Simulation summary

We ran r²SCAN on cubic Al$_3$Sc (scandium trialuminide) (Pm$\bar{3}$m) (Cu₃Au-type, simple shear on the (001) plane in the [100] direction, other stress components relaxed) and found that its shear component of the Cauchy stress at an imposed shear strain of 21% is 10.2 GPa. We ran HSE06 on the Ga$_{\mathrm{As}}$–N$_{\mathrm{As}}$ center in GaAs (gallium monoarsenide) (charge +1, spin 1/2, about C1 symmetry, nucleus: As with 4 Ga at 2.45 to 2.47 Å, 3.83 Å from the atom with the most spin) and found that its arsenic-75 quadrupolar coupling constant C$_Q$ is 33.9 MHz, its EFG asymmetry parameter η is 0.35, its atomic spin population (Voronoi partitioning) is 0.045 electrons, its spin-up minus spin-down s occupation in the atom's PAW sphere is 0.002 electrons, its N$_p$↑ − N$_p$↓ in the atom's PAW sphere is 0.024 electrons and its d-projected spin magnetization within the atom's PAW sphere is 0.001 electrons. When the gas-phase oxidative addition CoCp(CO) + GeH4 → CoH(GeH3)Cp(CO) is calculated with CCSD(T)//ωB97X-D3(BJ) (remark: the same calculation in ωB97M-V missed its lab check on transition metals' reaction enthalpies), the ΔH of reaction at 298 K is -135.2 kJ/mol. We ran harmonic transition-state theory on optB88-vdW//rev-vdW-DF2 on (CH3)2NNH2* → CH3N(CH2)NH2* + H* on Mo(110) precovered with 10.7 CO/nm² (1.12 nm² cell) (remark: the same calculation in rev-vdW-DF2 missed its lab check on clean surfaces' barriers; the barrier may be too high, as the path starts above the reactants' lowest state; any barrier to entering the layer is left out; may be too fast, as any rise to the separated fragments isn't counted; further bonds break past the saddle) and found that its log10 of the reactive uptake coefficient at 300 °C, excluding site blocking by the layer is -6.1. We ran PBEsol ΔSCF on HSE06 geometries on an O atom (bonded to 2 Ge at 1.74 to 1.75 Å with an angle of 135°; 2.6 Å from the defect's centre; 2.8 Å into the amorphous GeO2 from the interface) at an O vacancy (charge 0; 2.6 Å into the amorphous GeO2 from the interface) in a stack of GeO$_2$ layer on the (001) surface of germanium (remark: atoms' shifts narrowly missed their lab check; one small model of the interface) and found that its O 1s BE shift vs. the same atom without the defect is 0.18 eV, its O 1s chemical shift due to initial-state effects, relative to the same atom in the defect-free system is 0.28 eV and its contribution of final-state screening to the oxygen 1s XPS shift compared with the same atom without the defect is -0.10 eV. We ran LDA on polar orthorhombic (Pca21) HfO$_2$ with Gd on 12.5% of the cation sites and F on 6.25% of the anion sites (fully relaxed, single Hf$_{28}$Gd$_4$O$_{60}$F$_4$ SQS) (remark: not checked against measurements) and found that its unit-cell edge length a is 5.216 angstrom, its b-axis lattice parameter is 5.031 angstrom and its c is 5.064 angstrom. We ran harmonic transition-state theory on optB88-vdW//rev-vdW-DF2 on dissociation of adsorbed Zr(C$_2$H$_5$)I$_3$ into Zr(C$_2$H$_4$)I$_3$* and H* on Al-terminated ZrAl$_3$(110) (D0₂₃ structure) (remark: the same calculation in rev-vdW-DF2 missed its lab check on barriers; the barrier may be too low, as DFT didn't follow the whole path) and found that its 200 °C forward rate constant, log10(k/s⁻¹) is 6.7, its 300 °C forward rate constant, log10(k/s⁻¹) is 7.8, its 400 °C forward rate constant, log10(k/s⁻¹) is 8.7 and its log₁₀(k_−1/s⁻¹), reverse step, per site with θ = 1 for each reacting adsorbate, T = 300 °C is 6.7. When the W$_{\mathrm{Hf}}$–V$_{\mathrm{O}}$ center in monoclinic hafnium dioxide (on the 3-fold Hf-coordinated O site (mean O–Hf 2.08 Å), magnetic moment 2 μB in the +2 charge state and 1 μB in the +1 state, metastable configuration for charges +2 and +1) is calculated with HISS (remark: such values missed their lab check), the emission FWHM at 0 K for electron capture in charge state +2 is 0.49 eV. We ran transition-state theory on PBEsol on an isolated Cr adatom at the B-type step (triangular microfacet) on Hf(0001) (remark: the same calculation in r2SCAN+rVV10 missed its lab check on barriers) and found that its ledge-diffusion hop rate per path along the step bottom at 25 °C is 1.7e+10 s⁻¹ and its ledge-diffusion hop rate per path along the step bottom at 100 °C is 4.7e+10 s⁻¹. We ran HISS on interstitial H near the interface of SiO2 on relaxed Si0.5Ge0.5(001) (1.0 Å into the amorphous SiO2 from interface 2, bonded to 1 Ge + 1 Si at charge +1, bonded to 1 Si at charge -1, Fermi level at the VBM of Si0.5Ge0.5, against H2 molecules) (remark: one site in one model; not checked against measurements) and found that its E$_{form}$(q = +1) is 0.75 eV, its E$_{form}$(q = 0) is 1.52 eV and its E$_{form}$(q = -1) is 2.39 eV. We ran r2SCAN+rVV10 on Si dangling bond back-bonded to two Si and one O near the HfO$_2$/Si(001) interface (0.4 Å into the Si from interface 1, the upper (001) face of Si against HfO2, total charge 0, reaction: Si• + NH3 → Si-NH2 + H) (remark: one path at one site in one model; the bonds that change differ from those named; the released atom ends up bonded, not free; not checked against measurements) and found that its apparent activation energy relative to the separated neutral dangling bond and gas-phase NH$_3$ is 0.31 eV. When the point defect Fe$_{\mathrm{i}}$ in cubic Dy$_2$O$_3$ (dysprosium(III) oxide) (Ia$\bar{3}$) is calculated with DD-RSH-CAM (remark: a lower state may be missing; this method missed its lab check on levels), the zero-phonon transition energy for electron capture by the q = +3 defect is 3.83 eV, the Franck–Condon relaxation energy on electron trapping by the +3 charge state is 1.45 eV, the vertical emission energy for radiative electron capture by the +3 state is 2.38 eV and the emission FWHM at room temperature for electron capture in charge state +3 is 0.80 eV. We ran rev-vdW-DF2 on an ordered monolayer of the phosphonic acid C12H27O3P (R-PO(OH)2 → RPO3H* + ½ H2, R = dodecyl) on unmodified NiAl (110) surface (remark: not checked against measurements; a small difference, which magnifies errors) and found that its grafting energy per additional molecule between grafting densities of 3.46 and 4.33 nm⁻² (negative = favourable) is -3.7 eV. When the reaction H2O(g) + H* → OH* + H2(g) (exchange with a surface group; the molecule's H atom bonds to the surface group's H atom, and the rest of the molecule stays on the surface) at a surface Al atom on H-covered AlN(0001) (H on three top atoms in four, 1.00 nm² cell) is calculated with ωB97M-V//r2SCAN+rVV10 (remark: not checked against measurements; a higher saddle may lie on the way; the saddle covers only a later part of the step; the saddle may be that of another motion), the activation barrier from the adsorbed state is 0.49 eV and the E$_{TS}$ − E(separated reactants) is -1.67 eV. We ran LAK ΔSCF on r2SCAN geometries on a Ga atom (neighbours O at 1.80, 1.84, 1.84 and 1.85 Å; nearest metal Ga at 2.90 Å; 2.68 Å from the defect) at an O vacancy (charge +2; the missing O was bonded to 3 Ga; nearest metals Ga at 2.1 Å, Ga at 2.3 Å, Ga at 2.7 Å, Ga at 2.7 Å and Ga at 3.8 Å) in amorphous In-Ga oxide (In:Ga = 1:5) (remark: not checked against measurements; a learned potential made the glass; without the cell's charged background, about 0.2 eV higher per unit of positive charge) and found that its XPS chemical shift ΔE$_b$ of the Ga 2p level relative to its mean in the defect-free film is 0.36 eV. When anatase TiO2 with 1 Er for Ti and 1 Ta for Ti in 16 formula units (lowest arrangement found, stress-free, space group P1, the ideal anatase cell's axes a ≤ b) is calculated with r2SCAN+rVV10 (remark: not checked against measurements; the cell is polar, so this may be a frozen ferroelectric's response; includes local shifts around the defects), the ionic dipole moment per unit volume from formal charges is 1.9 μC/cm2. We ran ωB97X-D3(BJ) on the product complex of the gas-phase ligand exchange MoOCl3 + Zn(C2H5)2 → MoO(C2H5)Cl2 + Zn(C2H5)Cl (doublet) and found that its Zn-Cl internuclear distance for the bond formed in going from reactants to products is 2.29 angstrom and its MBO(Zn–Cl) for the bond formed during the reaction is 0.54. We ran LAK on r2SCAN geometries on an O atom (of a hydroxyl; neighbours Ga at 1.89 Å (which has 4 O), Zn at 2.09 Å (4 O), Zn at 2.45 Å (5 O); H at 0.990 Å; 0.99 Å from the defect) at interstitial H (charge -1; as a hydroxyl; nearest metals Ga at 2.2 Å, Ga at 2.2 Å, Zn at 2.4 Å, Ga at 2.9 Å and Ga at 3.1 Å) in a-GaZnO (Ga:Zn = 2:1) (remark: such values missed their lab check; a learned potential made the glass; metals trap two of the electrons; the sign means little, as η is near 1) and found that its ¹⁷O NMR quadrupolar coupling parameter C_Q is -4.33 MHz and its EFG asymmetry parameter η is 0.89. We ran r2SCAN-D4/SMD//B3LYP-D4 on the aqueous cleavage of the Sn-O bond of Sn(CH3)2(OH)-OSn(OH)2CH3 (a cluster model of a tin-oxo resist) by OH⁻ (3 further explicit waters, etchant at 1 mol/L, hydrolysis) (remark: this method missed its lab check; includes the metal's uptake of water; the metal may hold too few waters; forms with a further bridge, which can be much lower, were left out) and found that its ΔG$_{RC}$ relative to isolated reactants (T = 25 °C) is -34.9 kJ/mol and its relative Gibbs energy of the post-reaction complex (25 °C, separated reactants as zero) is -28.7 kJ/mol. We ran rev-vdW-DF2 on the band of the Al-O stretch of OH bonded to two Al (mixed with the bend of OH bonded to two Al; 2 modes per cell) at the reacting site after the step Ru(dmbd)(CO)3 → Ru(dmbd)(CO)2* + CO (dmbd = 2,3-dimethylbutadiene) on hydroxylated α-Al2O3(0001), with 15.3 bridging OH per nm² (1.4 nm² cell) (remark: not checked against measurements; the product may have lower forms; less sure, as it couples to atoms that were held) and found that its out-of-plane IR intensity per cell is 47 km/mol. We ran RPBE//rev-vdW-DF2 on the reaction Hf(CH3)* → Hf(CH2)* + H* on Si-terminated HfSi(210) (axes b < c < a) and found that its barrier height from the adsorbed reactant to the transition state is 1.08 eV. We ran r²SCAN on the point defect Be$_{\mathrm{i}}$ in orthorhombic Ni$_2$Si (dinickel silicide) (Pnma) (remark: not checked against measurements) and found that its heat of solution of Be from bulk beryllium is 2.19 eV. When a Ga atom (bonded to 4 O; 3.29 Å from the defect) at interstitial H (charge -1; as a hydroxyl; nearest metals Ga at 2.5 Å, Zn at 2.6 Å, Ga at 2.7 Å, Zn at 2.8 Å and Ga at 3.0 Å) in a-GaZnO (Ga:Zn = 5:1) is calculated with HSE06 on r2SCAN geometries (remark: such values missed their lab check; a learned potential made the glass; metals trap two of the electrons), the quadrupole interaction constant C_Q of the ⁷¹Ga nucleus is 16.8 MHz. We ran r²SCAN on an O atom (bonded to 2 Ga and 2 Zn; 3.75 Å from the defect) at interstitial H (charge +1; as a hydroxyl; nearest metals Zn at 2.4 Å, Ga at 2.5 Å, In at 2.7 Å, Zn at 2.8 Å and Zn at 2.9 Å) in amorphous indium gallium zinc oxide with an atomic ratio of In:Ga:Zn = 1:2:1 (remark: such values missed their lab check; a learned potential made the glass) and found that its ¹⁷O NMR quadrupolar coupling parameter C_Q is 3.37 MHz and its EFG asymmetry parameter η is 0.24.